Compound  Space group  Case  Functional  Remark  Result
Ni2InBi  P-6m2  point defect V_{Bi}^{0} (site 1 of 2), simulation box of 36 atoms  r2SCAN meta-GGA  -  average outward breathing displacement of the defect's nearest neighbours -0.015 Å; maximum change in position of a host atom 0.255 Å
Co3N  P6322  Se substituting for N, 1 in 6  r2SCAN meta-GGA  -  density of electronic states g(E) within roughly 0.4 eV on either side of the Fermi level 0.796 states/eV per atom; spin polarization P close to the Fermi level -53.19 %; total spin moment m_s of the cell 29.42 Bohr magnetons; largest single-site spin moment (m_max) 1.938 Bohr magnetons
Mn5Si3-type Nb5Si3  -  point defect Ni_{Si}, sublattice concentration 1/12  HSE06 hybrid DFT  doubtful: the average over energy may be far from the value at the Fermi level itself, and can even change the other way  density of electronic states g(E) within roughly 0.4 eV on either side of the Fermi level 0.499 states/eV per atom
RbPt2Se2S  C2/m  -  DFT (PBEsol)  -  conduction-band effective mass 0.38 m_0
spinel Mg2VO4  -  point defect Ag_{Mg}, sublattice concentration 1/8  vdW-DF-C09  -  density of electronic states g(E) within roughly 0.4 eV on either side of the Fermi level 0.340 states/eV per atom; spin polarization P close to the Fermi level 95.13 %; total spin moment m_s of the cell 2.999 Bohr magnetons; largest single-site spin moment (m_max) 0.876 Bohr magnetons
Ba2CuO3  Immm  point defect Br_{O} (next to 2 Cu), sublattice concentration 1/15  vdW-DF  doubtful: it includes the strain energy of another functional's geometry  ΔE_sub 2.62 eV
AlSnO3  P-31m  (10-11) facet, d_slab = 10.8 Å  HSE06 hybrid DFT  -  calculated smallest direct gap 2.697 eV
AcZnAsO  P4/nmm  (101) facet, d_slab = 7.6 Å  HSE06 hybrid DFT  -  ⟨d_NN⟩ 2.417 Å; slab thickness between the outermost nuclei 6.432 Å; shortest interatomic distance d_min 2.302 Å
Hf4ZrN4  I4/m  point defect Na_{Hf}, sublattice concentration 1/16  PET-MAD-S 1.6 (machine-learned potential)  -  ΔE_sub 1.98 eV
ZrTi6Sb6  P6/mmm  point defect Mg_{Ti}, sublattice concentration 1/12  DFT (PBEsol)  -  density of electronic states g(E) within roughly 0.4 eV on either side of the Fermi level 0.580 states/eV per atom
MgLaNi2As2  C2/m  point defect Pb_{Mg}, sublattice concentration 1/4  DFT (PBEsol)  -  ΔE_sub 2.53 eV
Ti2TaAlC2  P-3m1  -  r2SCAN meta-GGA  -  unit-cell parameter a 3.077 Å; lattice constant c 18.74 Å
Y6C3Se2  C2/m  point defect B_{i}^{0}, simulation box of 33 atoms  HSEsol  -  density of electronic states g(E) within roughly 0.4 eV on either side of the Fermi level 0.326 states/eV per atom
Sr2VN3  C2/c  point defect Ta_{V}, sublattice concentration 1/4  r²SCAN+D3(BJ)-ATM  -  calculated maximum gap around the Fermi energy 2.046 eV; calculated energy gap between occupied and unoccupied states 2.046 eV
WSi7GeC7  Cm  middle pair  r2SCAN meta-GGA  -  unit-cell parameter a 11.30 Å; b-axis length 6.382 Å; lattice constant c 11.81 Å; minimum distance between the two germanium atoms 4.589 Å
CdZn4S3Se2  I-4m2  -  Stillinger-Weber (force field)  -  elastic stiffness constant C44 28.54 GPa; Poisson's ratio ν_H in the Hill approximation 0.334; polycrystalline P-wave velocity 4.846 km s⁻¹; v_t (polycrystal) 2.420 km s⁻¹; Debye temperature Θ_D from the average sound velocity 289.0 K